Simulation summary

According to r²SCAN, of the electrons alone, at long wavelengths, Cu3VO4 (space group Pmn21) has a refractive index of 3.107 and a birefringence of 0.708.